Simulation summary

tetragonal Mn4FePtNi4 (No. 99), (001) biaxial strain, ε∥ = +1.6%, ε⊥ = 0 / optB88-vdW / electronic DOS in a window of about ±0.2 eV centered on the Fermi energy: 0.829 states/eV per atom / spin polarization ratio near the Fermi energy: -30.87 % / largest on-site spin moment: 3.437 μB
monoclinic ordered CaSi0.25Ge0.75 (No. 8), using the Sr4SiGe3 cell parameters / r2SCAN / electronic DOS in a window of about ±0.2 eV centered on the Fermi energy: 0.376 states/eV per atom / GH: 24.05 GPa / modulus of elasticity (Hill average): 53.93 GPa / VRH Poisson's ratio: 0.121 / longitudinal sound velocity vl (polycrystalline): 4.342 km s⁻¹ / isotropic aggregate VS: 2.850 km s⁻¹
monoclinic Ca2Pd2GaSn3 (No. 8), at 0.5 gigapascals / SG4 / electronic DOS in a window of about ±0.2 eV centered on the Fermi energy: 0.368 states/eV per atom
orthorhombic VFeIrNi (No. 47) / HLE17 (remark: doubtful) / electronic DOS in a window of about ±0.2 eV centered on the Fermi energy: 0.665 states/eV per atom / average electron speed at the Fermi level: 3.922 10⁵ m/s / spin polarization ratio near the Fermi energy: -54.38 % / largest on-site spin moment: 2.854 μB
Y3Sb2Te (P-3m1) / TPSS / electronic DOS in a window of about ±0.2 eV centered on the Fermi energy: 0.299 states/eV per atom
ScCr4C4 (I4/m), at 4 GPa / WC / electronic DOS in a window of about ±0.2 eV centered on the Fermi energy: 0.764 states/eV per atom
orthorhombic Sb2STe2 (No. 44), using the In2STe2 cell parameters / TPSS / electronic DOS in a window of about ±0.2 eV centered on the Fermi energy: 0.336 states/eV per atom
TaRh2Al5 (I4/mmm), at 6 GPa / vdW-DF3-opt1 / electronic DOS in a window of about ±0.2 eV centered on the Fermi energy: 0.166 states/eV per atom